Calculated properties

According to r2SCAN, Cl diffusion along the coincidence interface of Cu(111) with Si-terminated 3C-SiC(111) (matched at 13:9 surface cells, rotated by 13.9°, SiC strained by -1.4% and -1.4%) (remark: this method missed its lab check; an idealized interface) has an energy barrier for migration along [1̄01] of the pair formed by Cl on a Cu site and a Cu vacancy of 2.50 eV, an energy barrier for migration along [12̄1] of the pair formed by Cl on a Cu site and a Cu vacancy of 2.50 eV, a chlorine interstitial or interstitialcy migration barrier in the [1̄01] direction of 1.33 eV and a chlorine interstitial or interstitialcy migration barrier in the [12̄1] direction of 1.33 eV.